First-principles data

Crystal	Symmetry	System	Method	Remark	Result
Ag2MgSiTe4	#121	face: (1 0 2)	a search for surface states (r2SCAN+rVV10)	-	calculated combined extension of occupied and unoccupied surface states into the gap 0.03 eV; calculated band gap narrowing due to occupied surface states 0.00 eV; calculated intrusion of empty surface bands into the bulk gap 0.03 eV
rhombohedral Al4C3	#166	face: (0 0 1), atoms: as cut	a search for surface states (r2SCAN)	-	calculated combined extension of occupied and unoccupied surface states into the gap 0.12 eV; calculated band gap narrowing due to occupied surface states 0.02 eV; calculated intrusion of empty surface bands into the bulk gap 0.11 eV
ilmenite O3SnZn	-	-	a search for surface states (r2SCAN)	-	calculated combined extension of occupied and unoccupied surface states into the gap 0.00 eV; calculated band gap narrowing due to occupied surface states 0.00 eV; calculated intrusion of empty surface bands into the bulk gap 0.00 eV
Cd5TeS4	I-4	-	a search for surface states (r2SCAN)	may differ on a face or cut of like energy	calculated combined extension of occupied and unoccupied surface states into the gap 0.01 eV; calculated band gap narrowing due to occupied surface states 0.01 eV; calculated intrusion of empty surface bands into the bulk gap 0.00 eV
BeCu2SiTe4	#82	face: (1 0 2)	a search for surface states (r2SCAN)	-	calculated combined extension of occupied and unoccupied surface states into the gap 0.82 eV
In5As3Se3	Cm	-	a search for surface states (r2SCAN)	may differ on a face or cut of like energy	calculated combined extension of occupied and unoccupied surface states into the gap 0.00 eV; calculated band gap narrowing due to occupied surface states 0.00 eV; calculated intrusion of empty surface bands into the bulk gap 0.00 eV
MgSnO3	R3c	-	a search for surface states (r2SCAN)	-	calculated combined extension of occupied and unoccupied surface states into the gap 1.45 eV; calculated band gap narrowing due to occupied surface states 1.25 eV; calculated intrusion of empty surface bands into the bulk gap 0.20 eV
lakargiite (CaO3Zr)	-	face: (0 0 1)	a search for surface states (r2SCAN)	-	calculated combined extension of occupied and unoccupied surface states into the gap 0.21 eV; calculated band gap narrowing due to occupied surface states 0.21 eV; calculated intrusion of empty surface bands into the bulk gap 0.00 eV
Ag2S4SnZn	#121	face: (1 0 2)	a search for surface states (r2SCAN)	-	calculated combined extension of occupied and unoccupied surface states into the gap 0.10 eV; calculated band gap narrowing due to occupied surface states 0.10 eV; calculated intrusion of empty surface bands into the bulk gap 0.00 eV
orthorhombic LaYO3	Pnma	face: (1 0 0), atoms: as cut	a search for surface states (r2SCAN)	-	calculated combined extension of occupied and unoccupied surface states into the gap 3.15 eV; calculated band gap narrowing due to occupied surface states 1.63 eV; calculated intrusion of empty surface bands into the bulk gap 1.53 eV